First-principles data

Crystal & Space group & Case & Method & Remark & Result \\
\hline
hafnon (hafnium silicate) & - & $\mathrm{N_{O}}$-$\mathrm{v_{O}}$ complex, charge +2, spin 1/2, about Cs symmetry, nucleus: Hf with 6 O at 2.00 to 2.21 Å and 1 N at 2.26 Å, 2.26 Å from the atom with the most spin & HSE & - & N↑ − N↓ in the atom's Voronoi cell -0.012 electrons; N$_s$↑ − N$_s$↓ in the atom's PAW sphere -0.001 electrons; integrated p spin density inside the atomic PAW sphere -0.001 electrons; atomic d spin population ρ$_d$ (PAW sphere) -0.012 electrons \\
clean (0001) facet of Ru & - & reaction Mo(NMe2)4 → C8H23MoN4* + H* (by C-H scission; Mo(NMe2)4 = tetrakis(dimethylamido)molybdenum), lateral cell area: 1.01 nm² & RPBE//r²SCAN+rVV10 & not checked against measurements & reaction energy from the separated reactants to the adsorbed products -0.43 eV \\
dissociative electron attachment to gas-phase SiCl$_3$(OAc) yielding Cl⁻ and SiCl$_2$(OAc) & - & - & ωB97M-V//ωB97X-D3(BJ) & not checked against measurements & thermochemical threshold E$_{th}$(0 K) 1.25 eV \\
α-alumina & R$\bar{3}$c & $\mathrm{P_{O}}$ center, optimal growth conditions for doping, P at 0 eV and O at -4.52 eV on a chemical-potential scale where the pure elements are 0 & r²SCAN with HSE06 band edges & an unsure finite-size correction; not checked against measurements & ΔE$_f$(q = +7) with the Fermi energy at the VBM -10.55 eV; ΔE$_f$(q = +6) with the Fermi energy at the VBM -9.18 eV; ΔE$_f$(q = +5) with the Fermi energy at the VBM -9.28 eV; ΔE$_f$(q = +4) with the Fermi energy at the VBM -7.05 eV; ΔE$_f$(q = +3) with the Fermi energy at the VBM -3.89 eV \\
amorphous TiO2 with 4.1 OH per nm² & - & reaction [C4H9S]* + Hf(NMe2)4 → NMe2* + [C4H9S]Hf(NMe2)3 (Hf(NMe2)4 = tetrakis(dimethylamido)hafnium) at a full inhibitor layer of butanethiol (bound by BuSH + OH* → C4H9S* + H2O; 2.7 per nm²), 1.46 nm² cell & optB88-vdW//r²SCAN+rVV10 & not checked against measurements; one patch of a glass that a learned potential made & ΔE$_{rxn}$ (separated reactants → separated products) 0.24 eV \\
InGaZnO$_4$ with an amorphous structure & - & Ga atom (bonded to 4 O; 3.02 Å from the defect) at interstitial H (charge -1; as a hydroxyl; nearest metals Zn at 2.4 Å, Zn at 2.6 Å, In at 2.8 Å, In at 2.8 Å and In at 2.9 Å) & r²SCAN & such values missed their lab check; a learned potential made the glass; it may ionize in a larger cell; metals trap two of the electrons, and in HSE06 such forms are almost never as stable as charge +1 & ⁷¹Ga quadrupole coupling C_Q (eQV_zz/h) 18.0 MHz; quadrupole asymmetry parameter η 0.32 \\
gaseous TaCl4(OH)⁻ & - & doublet, anion of: tetrachloro(hydroxo)tantalum & ωB97X-D3(BJ) & - & q$_{Hirshfeld}$(Ta) 0.46 e; least positive Hirshfeld partial charge among the chlorine atoms -0.37 e; highest q$_{Hirshfeld}$ among the Cl atoms -0.28 e; q$_{Hirshfeld}$(OH) -0.19 e; Hirshfeld spin population on the Ta atom 0.78; minimum Cl atomic spin population (Hirshfeld) 0.05 \\
shorted SrRuO$_3$(001)/BaTiO$_3$(001)/SrRuO$_3$(001) MFM stack (tetragonal P4mm ferroelectric, RuO$_2$ electrode termination) & - & monodomain ferroelectric of 17 cation planes with BaO terminations, biaxially strained by -3%, cubic-perovskite-type SrRuO$_3$ epitaxially strained to it, atomically sharp interfaces & r²SCAN+rVV10 & not checked against measurements; sensitive to the k-mesh; sensitive to spin; carriers spilled into the film in r2SCAN+rVV10, so barriers and fields reflect a pinned band edge, not the interface & internal electric field along the film normal (positive along the polarization) -4.3 MV/cm \\
supported Ag_3 cluster on a single layer of WSe$_2$ & - & no chemical reaction with the support & GGA-PBEsol & the same calculation in r2SCAN+rVV10 missed its lab check & energy of the heaped or upright form less the flat-lying form -0.28 eV \\
substrate-free HfO$_2$ film 6 cation layers thick, cut parallel to the (001) plane of the monoclinic P21/c crystal & - & bare 1×2 slab & LDA on r²SCAN+rVV10 geometries & not checked against measurements & surface energy (mean of both faces) 1.87 J/m2; relative energy ΔE referenced to monoclinic P21/c bulk 512.7 meV per cation; absolute value of the vacuum-level discontinuity across the film 0.00 eV \\
Si0.5Ge0.5(100)-(2×1), with one H on each dimer atom, then modified (added HCl: 3.3 per nm²) & - & recoil ejection of GeH2 from the surface, kick along the outward normal to the group GeH2 as a whole, which has 2 Ge-Ge bonds to the surface and whose Ge lies 3.37 Å below the highest atom, 1.22 nm² cell at 0 K, one trajectory after a recoil of 5.147 eV & r²SCAN molecular dynamics & - & sum of the sphere-projected local magnetic moments on the GeH$_2$ at 249.87 fs 0.00 μ_B; sum of the sphere-projected local magnetic moments on the GeH$_2$ at 304.87 fs 0.00 μ_B; sum of the sphere-projected local magnetic moments on the GeH$_2$ at 355.47 fs 0.00 μ_B; sum of the sphere-projected local magnetic moments on the GeH$_2$ at 406.07 fs 0.00 μ_B \\
(110) surface of silicon with every outermost atom terminated by a single hydrogen atom & - & etch step (*Si)(*SiH)SiF2 + HF(g) + HF(g) → (*SiH)SiF3 + *SiH + HF(g) (HF breaking the Si-Si back bond, with a second HF as the proton's relay; once the site has reacted with 1 HF), periodic slab with a lateral area of 1.25 nm² & transition-state theory on RPBE//r²SCAN+rVV10 & r2SCAN+rVV10 missed its lab check on barriers; a higher saddle may lie on the way & log₁₀ of the surface reaction rate constant k (s⁻¹) from the adsorbed state at 25 °C -11.7; log₁₀ of the surface reaction rate constant k (s⁻¹) from the adsorbed state at 250 °C -1.4 \\
SnF$_4$ (001) surface & - & top Sn atom (originally bonded to 6 F) carrying 3 hfac (the surface has 3 F fewer), lateral cell area of 1.65 nm² & r²SCAN+rVV10 & a state may be metastable; crowded by its periodic images & Sn Bader charge 2.69 e; total Bader charge of the ligands -1.82 e; outward shift of the Sn atom 3.72 Å; shortest surface bond of the Sn atom 2.06 Å; number of bonds anchoring the tin atom to the surface that remain 1 \\
dissociation step *Ti(CH$_2$)Cl$_3$ → *TiCl$_3$ + *CH$_2$ on the (100) facet of TiN terminated by both N and Ti & - & - & rev-vdW-DF2 & this method puts whole depositions too far uphill & reaction energy with each species adsorbed separately 1.49 eV \\
*CH$_2$NH$_2$ → *CH$_2$NH + *H on the Al/Co-terminated CoAl(110) facet & - & - & r²SCAN+rVV10//rev-vdW-DF2 & the same calculation in rev-vdW-DF2 missed its lab check; the slab's lower magnetic state isn't used & transition-state energy relative to the adsorbed reactant 0.80 eV \\
HCN on the Co/Si-terminated (110) surface of CoSi$_2$ & - & - & rev-vdW-DF2 & this method missed its lab check & adsorption energy, with more negative values meaning stronger binding -1.46 eV; formation energy relative to CH$_4$(g), NH$_3$(g) and H$_2$(g) 1.75 eV \\
gaseous bis(cyclopentadienyl)magnesium (MgCp2) & - & C atom (bonded to H, 2 C and Mg; one of 10 alike), molecule in isolation & RPBE ΔSCF on r²SCAN+rVV10 geometries & its lab check passed, but lacked some of these elements & C 1s CEBE (vs. vacuum, calibrated to one measured line) 289.89 eV; XPS chemical shift of C 1s vs. C bonded to 4 H in CH$_4$(g) -0.95 eV \\
gas-phase dissociative electron attachment e⁻ + PCl2(OEt) → PCl(OEt) + Cl⁻ & - & - & ωB97M-V//ωB97X-D3(BJ) & not checked against measurements & thermochemical threshold E$_{th}$(0 K) 0.05 eV \\
gas-phase dissociative electron attachment e⁻ + HfMe3 → HfMe2⁻ + CH3 & - & - & CCSD(T)//ωB97X-D3(BJ) & not checked against measurements & thermochemical threshold E$_{th}$(0 K) 2.53 eV \\
uncovered (110) face of molybdenum & - & Cl atom (in Cl2Mo; bonded to Mo, and to Mo of the surface) of the adsorbed product of the step MoCl3* → MoCl2* + Cl* (earlier: MoCl5 dissociates at its bond to Cl, then the fragment gives Cl to the face), adsorption density 0.89 nm⁻² & r²SCAN on r²SCAN+rVV10 geometries & the product may have lower forms & net Bader charge of the chlorine atom in the ground state -0.63 e; final-state Bader charge of Cl, including the core-hole charge -0.07 e; gain in QTAIM electron population of the adsorbate due to the core hole (exaggerates the charge transfer) 0.70 \\
Al-doped monoclinic HfO$_2$ (P21/c) with 6.25% of cation sites doped, charge-compensating O vacancies on 1.56% of O sites and uncompensated O vacancies on a further 1.56% & - & cell and ions relaxed to zero stress, single Hf$_{30}$Al$_2$O$_{62}$ SQS cell & r²SCAN+rVV10 & - & CN_eff(Al) 5.2; mean interatomic distance from Al to its bonded neighbors 1.925 Å; CN_eff(Hf) 6.5; mean interatomic distance from Hf to its bonded neighbors 2.116 Å; CN_eff(O) 3.3; mean interatomic distance from O to its bonded neighbors 2.105 Å \\
gas-phase dissociative electron attachment e⁻ + BMe2(SiCl3) → BMe(SiCl3)⁻ + CH3 & - & - & r²SCAN-D4//ωB97X-D3(BJ) & not checked against measurements & thermochemical threshold E$_{th}$(0 K) 2.33 eV \\
periodic stack of TiO$_2$ and GeO$_2$ (001) layers sharing one rutile lattice & - & layers alternately 2 and 2 cation planes thick, unstressed P$\bar{4}$21m cell, parent rutile coordinate system with a ≤ b & r²SCAN+rVV10 & not checked against measurements & cell parameter a 4.482 Å; b-axis lattice constant 4.482 Å; c 2.935 Å; formula-unit volume 29.48 Å3 \\
3C-gallium phosphide & - & $\mathrm{Zn_{Ga}}$ center, -1 charge state, 1 × 10²⁰ defects per cm³, excluding phonon scattering by free carriers & HSE06 (partly with r²SCAN force constants) + T-matrix and Boltzmann transport & the same calculation in r2SCAN missed its lab check on dopants that give free carriers; the defect's scattering is probably a little low & mean phonon scattering rate at 0.5 THz due solely to defect-induced IFC changes 0.0013 ns⁻¹; mean phonon scattering rate at 1 THz due solely to defect-induced IFC changes 0.023 ns⁻¹; mean phonon scattering rate at 1.5 THz due solely to defect-induced IFC changes 0.14 ns⁻¹; mean phonon scattering rate at 2 THz due solely to defect-induced IFC changes 0.85 ns⁻¹; mean phonon scattering rate at 3 THz due solely to defect-induced IFC changes 19 ns⁻¹ \\
amorphous SiO2 & - & one CO molecule, at one cell's bottleneck, in a ring of 9 Si and 9 O atoms, centred 2.25 Å from the nearest atom of the undisturbed glass, closest contact C to O 2.56 Å, at the transition state & r²SCAN+rVV10 & a learned potential made the glass & maximum guest harmonic frequency in the frozen-host approximation 2150 cm⁻¹; 2nd largest harmonic wavenumber of the guest species with the host immobilized 300 cm⁻¹; 3rd highest harmonic eigenfrequency of the guest with the glass immobilised 290 cm⁻¹; 4th highest guest harmonic frequency in the frozen-host approximation 170 cm⁻¹; 5th highest guest harmonic frequency in the frozen-host approximation 130 cm⁻¹ \\
MoPt2-type Pt$_2$W & - & r²SCAN geometry, a < b < c setting & r²SCAN + Boltzmann transport with a constant relaxation time & this method missed its lab check on Hall coefficients for a constant mean free path; so anisotropic that a polycrystal's value can lie far from the mean & ordinary Hall coefficient R$_0$ at 295 K in a weak field parallel to a (negative for electron-like carriers) 4.89 ×10⁻¹⁰ m³/C; ordinary R$_H$ at 295 K (H ∥ b, low-field limit, negative if electron-like) 0.953 ×10⁻¹⁰ m³/C; weak-field ordinary Hall constant at 295 K for a c-axis field (positive if hole-like) 1.76 ×10⁻¹⁰ m³/C; direction-averaged ordinary low-field Hall coefficient R$_H$ at 295 K (negative for electrons) 2.53 ×10⁻¹⁰ m³/C \\
fluorinated β-Ga2O3(010), with 2.9 terminal F and 8.7 bridging F per nm² & - & etch step *GaF3 + HCl(g) → *GaF3-Cl + H (on 1 O) (HCl splitting its H-Cl bond), periodic slab with a lateral area of 1.37 nm² & r²SCAN+rVV10 & the surface is metastable, as it has a lower form; charges from the smooth valence density & combined Bader charge at the saddle point of the atoms originally in the gas phase 0.00 e \\
the aqueous cleavage of the Al-N bond of Al(OH)2(H2O)-NHAl(OH)2(H2O) (a cluster model of AlN) by F⁻ & - & 3 further explicit waters, etchant at 1 mol/L, a path on which the metal first binds the new group & PBE0-D3(BJ)/SMD//B3LYP-D4 & this method missed its lab check; the metal has fewer neighbors than in many solids, so may react far more easily than its film; the metal may hold too few waters; ωB97M-V's barriers on metals are below measured ones; forms with a further bridge, which can be much lower, were left out & largest free energy barrier at 25 °C measured from the reactants or any preceding minimum 55.1 kJ/mol; log10 k (Eyring, per bond, k in s⁻¹, 25 °C, 1 M etchant) 3.1 \\
splitting of CBr(g) into atomic carbon and atomic bromine & - & - & PBE0-D3(BJ)//ωB97X-D3(BJ) & not checked against measurements & energy required to break the bond at T = 0 K 3.57 eV \\
supported Cu_5 cluster on bare MgO(100) & - & most stable cluster geometry obtained, surface reaction not included & r²SCAN+rVV10 & this method missed its lab check & energy released per atom when isolated adatoms aggregate into the cluster (positive if exothermic) 1.15 eV; E$_{detach}$ (one atom to an isolated adatom) 1.65 eV; formation energy per atom relative to the bulk metal 1.62 eV; per-atom atomization energy of the supported cluster, to free atoms and the bare surface 2.52 eV; ΔE of fission into supported clusters of size 3 and 2 1.95 eV \\
an isolated pair of neutral Li and In atoms & - & lowest electronic state found, positive if the In end is positive & scalar-relativistic r²SCAN & - & dipole moment at R = 2.4 Å -3.81 D \\
N at the Σ5(001) twist GB in fcc Cu & - & interstitial segregant, 3.13 atoms/nm² of boundary & LAK + Landauer transport & the same calculation in r2SCAN missed its lab check on pure metals' clean boundaries; may not be converged & RA_doped − RA_clean 0.462 fΩ m²; RA product 0.618 fΩ m²; electron reflection coefficient R (mean) 40.5 %; ballistic Landauer conductance per unit area 0.6559 ×10¹⁵ S/m² \\